Simulation summary

* substrate-free HfO2 film 6 cation layers thick, cut parallel to the (-111) plane of the monoclinic P21/c crystal, Gd-doped in the first subsurface cation layer, 2 Gd on Hf sites and 1 oxygen vacancy per 44 Å², unpassivated: LDA on r2SCAN+rVV10 geometries (remark: not checked against measurements) solution energy (taking up bixbyite Gd2O3 and giving off monoclinic HfO2) 0.310 eV per Gd, change on doping in the vacuum-level step (face near the dopants minus far face) -0.03 eV
* Ti37Al27C36 (amorphous), non-spin-polarized, neighbour cutoff = sum of covalent radii + 0.45 Å: r²SCAN (remark: a learned potential made the glass) mean Al-Al distance 2.71 Å, mean Al-C distance 2.06 Å, mean C-C distance 1.45 Å, mean Al-Ti distance 2.89 Å, mean C-Ti distance 2.21 Å, mean Ti-Ti distance 3.10 Å
* breaking of the Si-C bond in a cluster model of SiC or SiCO, SiF3-CH2CH2SiH3, by H2O in the aqueous phase, microsolvated by 3 additional waters, in pure water, associative channel, not the lowest located: ωB97M-V/C-PCM//B3LYP-D4 (remark: this method missed its lab check) Gibbs energy barrier at 25 °C (largest rise from the reactants or any minimum reached first) 157.8 kJ/mol
* aqueous [PO4]³⁻, tetrahedral, singlet: B3LYP-D4/C-PCM with no outer waters bond length from P to oxo 1.558 Å
* SiC [F-43m, cubic], intrinsic stacking fault on (111), normal strain of −3% across the plane (negative = compressive), σ⊥ held at the resulting value and its work included, one per 49 Å in a periodic cell: TASK on r2SCAN geometries (remark: not checked against measurements; a shift away from the gap comes only from the repetition; not converged with the faults' spacing) theoretical band gap narrowing 0.016 eV, valence band edge relative to the perfect crystal's 0.027 eV, conduction band edge relative to the perfect crystal's 0.011 eV
* hafnon (HfSiO4), V_Hf-V_O, charge -3, spin 1/2, about Cs symmetry, nucleus: Hf with 8 O at 2.11 to 2.26 Å, 3.65 Å from the atom with the most spin: HSE (remark: the isotropic part lacks core polarization) principal ¹⁷⁷Hf hyperfine value (smallest in size) 29.0 MHz, principal ¹⁷⁷Hf hyperfine value (middle in size) 29.2 MHz, principal ¹⁷⁷Hf hyperfine value (largest in size) 35.7 MHz
* bare Ru(0001), triethylaluminium adsorbed on a full inhibitor layer of (dimethylamino)trimethylsilane (bound by SiMe3(NMe2) → SiC5H14N* + ½ H2; 1.9 per nm²), less one molecule per cell,, 1.57 nm² cell: rev-vdW-DF2//r2SCAN+rVV10 (remark: not checked against measurements) molecular adsorption energy (negative if bound) -2.03 eV
* amorphous Ga2O3 containing an H_i defect: HISS (remark: a learned potential made the glass; not checked against measurements) standard deviation over sites of the transition level (+1/-1) 0.21 eV, standard deviation over sites of the transition level (+1/-1, after any downhill hop at each charge) 0.19 eV, standard deviation over sites of the transition level (+1/-1, counting only the hydride at -1) 0.23 eV
* alpha-quartz SiO2 [P3221], C on O's site next to interstitial F, charge 0, spin 1/2, about C1 symmetry, nucleus: O with 2 Si at 1.61 Å, 2.86 Å from the atom with the most spin: HSE isotropic ¹⁷O hyperfine coupling a -3.29 MHz, axial ¹⁷O hyperfine coupling b (A∥ = a + 2b) -3.26 MHz, quadrupole coupling eQVzz/h of ¹⁷O -5.05 MHz, field-gradient asymmetry η 0.28, net spin on the atom (in its Voronoi cell) 0.018 electrons, net p spin on the atom (in its PAW sphere) 0.014 electrons
* cubic InP [F-43m, cubic], vacancy on P's site, 1E20 defects/cc, defect charge +3, free-carrier scattering off: PBEsol (partly with r2SCAN force constants) + T-matrix and Boltzmann transport (remark: the same calculation in r2SCAN missed its lab check on dopants that give free carriers; the defect's scattering is probably a little low; a lower structure may have been missed; this charge state may not be the stable one) lattice thermal conductivity at 300 K (free paths limited by boundaries to 20 nm) 2.87 W/(m K), lattice thermal conductivity at 300 K (free paths limited by boundaries to 100 nm) 4.98 W/(m K), lattice thermal conductivity at 300 K (free paths limited by boundaries to 1000 nm) 7.72 W/(m K)
* monoclinic HfO2 [P21/c, monoclinic], F_O-N_i, minimum-energy configuration at every charge state: HSE (remark: the pair may not be bound; not checked against measurements) transition level above valence band (+3/+2) 1.88 eV, pressure coefficient of the transition level's height above the valence band (+3/+2) -20 meV/GPa, pressure coefficient of the transition level's depth below the conduction band (+3/+2) 20 meV/GPa
* undoped tetragonal Hf0.75Zr0.25O2 (P42/nmc) with charge-uncompensated vacancies on 1.56% of O sites, σ = 0, single SQS configuration, Hf24Zr8O63: r2SCAN+rVV10 (remark: this method missed its lab check; functionals disagree widely) mean static permittivity (at fixed strain) 68.8, lowest principal static permittivity (at fixed strain) 17.4, middle principal static permittivity (at fixed strain) 92.6, highest principal static permittivity (at fixed strain) 96.3
* oxygen vacancy in amorphous indium–gallium–zinc oxide (In:Ga:Zn atomic ratio 1:2:1), average of O sites with first-shell composition In2Ga2: r²SCAN (remark: a learned potential made the glass; not checked against measurements) energy relative to the average O site (charge +2) -0.25 eV
* NH adsorbed on bare W(110), coverage 0.88 per nm², intact: vdW-DF2 (remark: the same calculation in r2SCAN+rVV10 missed its lab check) adsorption energy (negative if bound) -5.49 eV
* gaseous AlCl3(SMe2), name: trichloro(dimethyl sulfide)aluminium: ωB97X-D3(BJ) largest Cl-Al-S angle 102 degrees
* ZnSe [F-43m], intrinsic stacking fault on (111): HSE06 on r2SCAN geometries (remark: the same calculation in r2SCAN missed its lab check) fault energy 13.2 mJ/m²
* dissociation of (CH3)3CN* into CH3C(CH2)(CH3)N* and H* on Si-terminated hexagonal MoSi2(10-11): RPBE//rev-vdW-DF2 (remark: the surface itself rearranges) activation barrier from the adsorbed reactant 2.03 eV
* non-crystalline HfF4, reaction Hf* + F* + HNMe2(g) → Hf(NMe2)* + HF(g) at a top Hf atom (originally bonded to 6 F), lateral cell area of 1.39 nm²: HSE06-D3(BJ)//r2SCAN+rVV10 (remark: not checked against measurements; one site of one small amorphous model) reaction energy of the ligand's uptake 0.72 eV
* bare Ir(111) slab, Cl atom (in CH3Cl2Si; bonded to Si) of reacted SiMeCl3 (split into CH3Cl2Si (on Ir) and Cl (on Ir)), at a coverage of 0.98/nm²: r2SCAN+rVV10 (remark: other products may be lower) bond length Cl-Si 2.08 Å, height above the adsorbate-free surface's top heavy atom 3.3 Å
* amorphous In-Zn oxide (In:Zn = 5:1), In atom (neighbours O at 2.11, 2.13, 2.14, 2.19 and 2.24 Å; H at 1.92 Å; nearest metal In at 3.07 Å; 1.92 Å from the defect) at interstitial H (charge -1; as H on metal; nearest metals In at 1.9 Å, In at 1.9 Å, In at 2.1 Å, In at 3.0 Å and In at 3.2 Å): r2SCAN ΔSCF (remark: not checked against measurements; a learned potential made the glass; usually not the lowest form at this charge; without the cell's charged background, about 0.2 eV higher per unit of positive charge) core-level In 3d binding-energy shift (relative to its element's mean in the defect-free film) -0.22 eV
* amorphous indium gallium zinc oxide with an atomic ratio of In:Ga:Zn = 3:2:1, O atom (bonded to 3 Ga; 2.90 Å from the defect) at an O vacancy (charge +2; the missing O was bonded to 2 In and 1 Ga; nearest metals In at 2.0 Å, In at 2.4 Å, Ga at 2.6 Å, Ga at 3.0 Å and Ga at 3.4 Å): HSE06 on r2SCAN geometries (remark: such values missed their lab check; a learned potential made the glass) quadrupole coupling C_Q of ¹⁷O 4.57 MHz
* clean (-111) face of ZrO2 in the monoclinic phase, O atom (bonded to H and C, and to Zr of the surface; donating an H bond to O) of intact adsorbed hexafluoroacetylacetone (enol), at a coverage of 0.75/nm²: PBEsol ΔSCF on r2SCAN+rVV10 geometries (remark: not checked against measurements; at best metastable, as a reacted form is lower) core-level O 1s binding-energy shift (relative to O bonded to H and C in gaseous Hhfac) -2.04 eV
* amorphous InGaZnO4 (cooled at 270 K/ps), O atom (bonded to 2 In and 2 Ga; 2.96 Å from the defect) at interstitial H (charge -1; as H on metal; nearest metals Ga at 1.7 Å, In at 2.0 Å, In at 2.7 Å, Ga at 3.1 Å and Ga at 3.1 Å): r²SCAN (remark: not checked against measurements; a learned potential made the glass; usually not the lowest form at this charge; without the cell's charged background, about 0.2 eV higher per unit of positive charge; with the core hole its sign may differ) initial-state O 1s binding-energy shift (relative to its element's mean in the defect-free film) -0.03 eV, initial-state O 1s binding-energy shift (relative to the same atom without the defect) -0.04 eV
* amorphous In-Ga-Zn oxide (In:Ga:Zn = 1:3:6), Zn atom (bonded to 4 O; 2.18 Å from the defect) at an O vacancy holding one H (charge +1; as H on metal; the missing O was bonded to 2 In, 1 Ga and 1 Zn; nearest metals In at 1.8 Å, Zn at 2.2 Å, Ga at 2.2 Å, In at 2.5 Å and Zn at 3.4 Å): LAK on r2SCAN geometries (remark: such values missed their lab check; a learned potential made the glass; includes a lasting rearrangement of the glass) quadrupole coupling C_Q of ⁶⁷Zn 25.4 MHz
* wz-AlN:Mg,Ti with 8.33% Mg and 8.33% Ti as percentages of all cation sites, film orientation (0001), -3% biaxial strain, Al40Mg4Ti4N48 simulation cell, one quasi-random structure: r2SCAN+rVV10 (remark: not checked against measurements) longitudinal sound speed along c at open circuit 10.97 km/s
* an isolated pair of neutral Hf and Au atoms, lowest electronic state found, relative to the separate atoms: scalar-relativistic Hartree-Fock (remark: not checked against measurements) interaction energy (0.45 Å apart) 7523.1 eV, interaction energy (0.5 Å apart) 5294.6 eV, interaction energy (0.6 Å apart) 2674.7 eV, interaction energy (0.7 Å apart) 1462.6 eV, interaction energy (0.8 Å apart) 836.5 eV, interaction energy (0.9 Å apart) 493.6 eV
* silicon at the coincidence interface joining Cu(111) to bcc Ta(110), 1 solute per 0.78 nm², 14:10 surface unit cell match, twist angle 10.2°, Ta strain 3.1% and -2.7%: r²SCAN (remark: not checked against measurements; an idealized interface, with no sites tried inside the Ta) segregation energy from a substitutional site in bulk Cu (negative if bound) (most stable site) -0.41 eV
* gas-phase reaction Al(C2H5)2(CH3O) → Al(C2H5)(CH3O) + C2H5: rev-vdW-DF2//PBE0-D3(BJ) (remark: not checked against measurements) reaction enthalpy at 298 K 294.4 kJ/mol
* a 3-atom Ti cluster on Ta(110), lowest form found, unreacted with the surface: RPBE (remark: the same calculation in r2SCAN+rVV10 missed its lab check) binding energy per atom against isolated adatoms (positive if bound) 0.29 eV, energy to detach one atom as an isolated adatom 0.56 eV, energy per atom relative to the bulk metal 0.09 eV, binding energy per atom against free atoms (positive if bound) 4.72 eV
* InSb [F-43m], coherent twin boundary on (111), a rotation twin, under 2% tensile biaxial strain in the plane: PBEsol on r2SCAN geometries step in an electron's potential energy across the fault (going towards the cation face) 0.007 eV
* Ti2N [P42/mnm, tetragonal], point defect Ag_i: RPBE on r2SCAN geometries (remark: not checked against measurements) solution energy (against bulk Ag) 5.38 eV
* amorphous Ga-Zn oxide (Ga:Zn = 1:5), Zn atom (with a share of the trapped electrons; neighbours O at 2.02, 2.03 and 2.10 Å; nearest metal Ga at 2.52 Å; 1.68 Å from the defect) at an O vacancy (charge 0; the missing O was bonded to 1 Ga and 2 Zn; nearest metals Ga at 1.6 Å, Zn at 1.7 Å, Zn at 2.4 Å, Zn at 2.8 Å and Zn at 2.8 Å): HSE06 ΔSCF on r2SCAN geometries (remark: not checked against measurements; a learned potential made the glass) core-level Zn 2p binding-energy shift (relative to its element's mean in the defect-free film) -0.57 eV